{"compound": "(2×1) Si(001) with H termination everywhere else", "system": "band of the wag of SiH2 bonded to Cl and Ge (one mode per cell) at the reacting site after the step SiH2Cl2(g) → SiH2Cl* + Cl* (at the two atoms of one dimer (bare Si and bare Ge)), 2.4 nm² supercell", "method": "DFT (PBEsol)", "remark": "not checked against measurements; the product may have lower forms; rough, from few k-points", "absolute IR intensity A per cell (E ∥ surface, both directions summed) [km/mol]": 61}
{"compound": "α-cristobalite SiO2(101) slab bearing 4.9 single silanols (≡Si-OH) per square nanometer of surface", "system": "band of the O-H stretch of hydrogen-bonded OH bonded to Si (the higher in wavenumber of 2 such; one mode per cell) at the reacting site after the step Hf-O-H* + SiCl4 → Hf-O-SiCl3* + HCl (earlier: HfCl4 binds at O-H and loses Cl as HCl, then H2O replaces the grafted group's Cl with OH, releasing HCl (three times)), 1.6 nm² supercell", "method": "rev-vdW-DF2", "remark": "not checked against measurements; the product may have lower forms", "IR intensity per cell with the field normal to the surface [km/mol]": 240}